- a regular As-As bond with added O near the interface of Al2O3 on As-terminated In0.5Ga0.5As(001), 1.2 Å into the In0.5Ga0.5As from interface 1, the upper As-terminated (001) face of In0.5Ga0.5As against Al2O3: HSE06 hybrid DFT (remark: one site in one model; one charge is only metastable; this method missed its lab check) trap energy ET − EV for the +2/+1 transition, with respect to the In0.5Ga0.5As valence band -0.29 eV
- As vacancy in the interfacial region of pseudomorphic In0.5Al0.5As on In0.5Ga0.5As(001), 3.7 Å into the In0.5Ga0.5As from interface 1, at a site bonded to 2 Ga + 2 In: HISS (remark: one site in one model; a metastable level in HSE06; the same calculation in HSE06 missed its lab check) trap energy ET − EV for the +3/+2 transition, with respect to the In0.5Ga0.5As valence band 0.16 eV
- gallium vacancy near the heterointerface of pseudomorphic In0.5Ga0.5As grown on InP(001), 8.1 Å into the In0.5Ga0.5As from interface 1, at a site bonded to 4 As: HISS (remark: one site in one model; one charge is only metastable; the defect moves or rebonds away from this site; not converged with the cell's size; the same calculation in HSE06 missed its lab check) trap energy ET − EV for the +3/+1 transition, with respect to the In0.5Ga0.5As valence band -0.02 eV, trap energy ET − EV for the +2/+1 transition, with respect to the In0.5Ga0.5As valence band -0.41 eV, trap energy ET − EV for the +1/0 transition, with respect to the In0.5Ga0.5As valence band 1.15 eV